Compound & Space group & System & Method & Remark & Result \\
\hline
B5PAsSb3 & R3m & - & GGA-PBEsol & - & mean electron mass 0.32 electron masses \\
HfCr2SiC4 & P3m1 & - & GGA-PBEsol & - & lowest optical phonon at the zone centre (negative if imaginary) 81.10 cm⁻¹ \\
BCl & P4$_2$/nmc, tetragonal & under 2 GPa & DFT-LDA & - & lowest optical phonon at the zone centre (negative if imaginary) -44.32 cm⁻¹ \\
SZr & P4/nmm, tetragonal & biaxially strained by +1.6% in the (110) plane & rSCAN & - & density of states within about 0.2 eV of the Fermi level 0.670 states/eV per atom; energy relative to the unstrained cell 7.717 meV/atom; mean in-plane stress, positive in tension 4.123 GPa \\
AlSe & Fm$\bar{3}$m, cubic & - & r²SCAN+D3(BJ) & - & energy of formation -0.44 eV per atom \\
PdTa$_2$ & I4/mmm, tetragonal & - & EAM (force field) & doubtful: it relaxed to a cell whose proportions differ from the given one's by over 8% & elastic constant C11 318.6 GPa; elastic constant C12 36.24 GPa; elastic constant C13 131.9 GPa; elastic constant C33 226.6 GPa; elastic constant C44 45.99 GPa \\
Cu$_2$Pt$_3$Sr & P6/mmm, hexagonal & - & HSE & - & volume 17.6 Å³ per atom \\
F$_2$La$_2$OSe & R$\bar{3}$m, rhombohedral & - & SevenNet-l3i5 (machine-learned potential) & - & energy of formation -3.48 eV per atom \\
Al$_3$MnRh$_2$ & P4/mmm, tetragonal & biaxially strained by -0.75% in the (001) plane & HISS & - & net moment 0.53 μB per atom \\
Al$_2$Y$_3$Zn & P4/mmm, tetragonal & - & r²SCAN+SOC & - & density of states within about 0.4 eV of the Fermi level 0.486 states/eV per atom \\
TiWCAs & P63mc & - & PET-MAD-S 1.6 (machine-learned potential) & - & shear modulus (Hill average) 110.8 GPa; Young's modulus (Hill average) 280.9 GPa; elastic constant C11 325.7 GPa; elastic constant C12 119.3 GPa; elastic constant C13 155.8 GPa; elastic constant C33 299.3 GPa \\
O$_3$Sn$_2$ & R$\bar{3}$, rhombohedral & - & DFT-LDA & - & volume 16.2 Å³ per atom \\